Computed values

We ran PBEsol on the (010) surface of Li2VMoO4 (C2/m) (6.9 Å film) and found that its average nearest-neighbor distance is 1.951 Å, its slab thickness d between the centres of the outermost atoms is 5.730 Å and its min. internuclear distance is 1.893 Å. We ran PBEsol on the (11-20) InGaNAs surface (P3m1) (7.5 Å thick film) and found that its average nearest-neighbor distance is 2.072 Å, its slab thickness d between the centres of the outermost atoms is 6.780 Å and its min. internuclear distance is 1.838 Å. We ran PBE on the (1 1 0) ordered Ta0.5Nb0.5Tc surface (Fm-3m) (4.5 Å thick film) and found that its average nearest-neighbor distance is 2.580 Å, its slab thickness d between the centres of the outermost atoms is 2.130 Å and its min. internuclear distance is 2.578 Å. When the (1 1 0) MnZn surface (Pm-3m) (10.4 Å thick film) is calculated with PBEsol, the average nearest-neighbor distance is 2.541 Å, the slab thickness d between the centres of the outermost atoms is 8.554 Å and the min. internuclear distance is 2.531 Å. We ran PBEsol on the (0 1 0) Sn2Ge3S2Te3 surface (Cm) (8.3 Å thick film) and found that its average nearest-neighbor distance is 2.665 Å, its slab thickness d between the centres of the outermost atoms is 6.569 Å and its min. internuclear distance is 2.444 Å. We ran PBEsol on the (0 1 0) AlIn5As6 surface (Cm) (6.4 Å thick film) and found that its average nearest-neighbor distance is 2.569 Å, its slab thickness d between the centres of the outermost atoms is 4.860 Å and its min. internuclear distance is 2.493 Å. When a film with its surfaces parallel to the (0001) planes of Zr (about 8 Å thick, with tantalum in place of the outermost zirconium) is calculated with PBE, the average nearest-neighbor distance is 2.817 Å, the vertical height h between the lowest and highest atoms is 5.438 Å and the distance from a substituted site to the nearest host atom in the film is 2.719 Å. We ran PBEsol on the (11-20) TiCrCN surface (R3m) (4.4 Å thick film) (remark: not the ground state) and found that its average nearest-neighbor distance is 1.944 Å, its slab thickness d between the centres of the outermost atoms is 3.127 Å and its min. internuclear distance is 1.863 Å. When the (1 1 0) AgGaO2 surface (I-42d) (7.2 Å thick film) is calculated with PBEsol, the average nearest-neighbor distance is 1.901 Å, the slab thickness d between the centres of the outermost atoms is 6.399 Å and the min. internuclear distance is 1.758 Å. We ran PBE on the (11-20) NiFe surface (P-6m2) (7.5 Å thick film) and found that its average nearest-neighbor distance is 2.444 Å, its slab thickness d between the centres of the outermost atoms is 6.184 Å and its min. internuclear distance is 2.440 Å. We ran PBEsol on a sheet of Ta2V2TeSe7 and found that its average nearest-neighbor distance is 2.527 Å, its vertical height h between the lowest and highest atoms is 3.523 Å, its lattice constant a is 6.807 Å, its cell length b is 11.81 Å and its average nearest-neighbor distance around V (CN = 6) is 2.518 Å. We ran PBEsol on the (100) surface of CoNiB2 (Pmn21) (4.5 Å film) and found that its average nearest-neighbor distance is 1.915 Å, its slab thickness d between the centres of the outermost atoms is 2.882 Å and its min. internuclear distance is 1.791 Å. We ran PBE on the (11-20) ordered Hf0.5Zr0.5 surface (P-6m2) (9.7 Å thick film) and found that its average nearest-neighbor distance is 3.043 Å, its slab thickness d between the centres of the outermost atoms is 7.784 Å and its min. internuclear distance is 3.011 Å. When a (100) film of KMgBi (about 7 Å thick (on the ordered crystal's own axes), with In for the outermost K) is calculated with PBEsol, the average nearest-neighbor distance is 3.012 Å, the vertical height h between the lowest and highest atoms is 5.341 Å and the distance from a substituted site to the nearest host atom in the film is 3.305 Å. We ran PBE+D3(BJ) on an ultrathin sheet of BiSbSeTe2 (R3m) (1-layer-thick film) and found that its average nearest-neighbor distance is 2.976 Å, its vertical height h between the lowest and highest atoms is 7.379 Å and its lattice constant a is 4.213 Å. When the (1 0 0) MgNb2O6 surface (P-421m) (7.1 Å thick film) is calculated with PBE, the average nearest-neighbor distance is 1.887 Å, the slab thickness d between the centres of the outermost atoms is 6.795 Å and the min. internuclear distance is 1.778 Å. We ran PBEsol on the (11-20) PdCoO2 delafossite surface (4.2 Å thick film) and found that its average nearest-neighbor distance is 1.858 Å, its slab thickness d between the centres of the outermost atoms is 2.755 Å and its min. internuclear distance is 1.812 Å. We ran PBEsol on the (0 0 1) RuCoSi2 surface (P21) (9.1 Å thick film) and found that its average nearest-neighbor distance is 2.325 Å, its slab thickness d between the centres of the outermost atoms is 7.569 Å and its min. internuclear distance is 2.263 Å. When a sheet of Sc2Te3 (R-3m) (2 layers) is calculated with PBE+D3(BJ), the average nearest-neighbor distance is 2.861 Å, the vertical height h between the lowest and highest atoms is 16.87 Å and the mean interlayer distance is 9.961 Å. We ran PBEsol on the (0 0 1) Fe surface (Fm-3m) (7.3 Å thick film) and found that its average nearest-neighbor distance is 2.376 Å, its slab thickness d between the centres of the outermost atoms is 5.247 Å and its min. internuclear distance is 2.345 Å. When a sheet of CrSBr (Pmmn) (2 layers) is calculated with rev-vdW-DF2, the average nearest-neighbor distance is 2.422 Å, the vertical height h between the lowest and highest atoms is 13.68 Å and the mean interlayer distance is 8.055 Å. When a sheet of Hf3ZrSe6S2 is calculated with r2SCAN, the average nearest-neighbor distance is 2.618 Å, the vertical height h between the lowest and highest atoms is 3.231 Å, the lattice constant a is 3.746 Å, the cell length b is 12.96 Å, the average nearest-neighbor distance around S (CN = 3) is 2.541 Å and the average nearest-neighbor distance around Se (CN = 3) is 2.679 Å. We ran PBEsol on the (100) surface of tetragonal LaOCl (P4/nmm) (4.1 Å film) and found that its average nearest-neighbor distance is 2.488 Å, its slab thickness d between the centres of the outermost atoms is 3.180 Å and its min. internuclear distance is 2.264 Å. When a film with its surfaces parallel to the (111) planes of Ti (about 14 Å thick, with niobium in place of the outermost titanium) is calculated with PBE, the average nearest-neighbor distance is 2.876 Å, the vertical height h between the lowest and highest atoms is 11.92 Å and the distance from a substituted site to the nearest host atom in the film is 2.942 Å.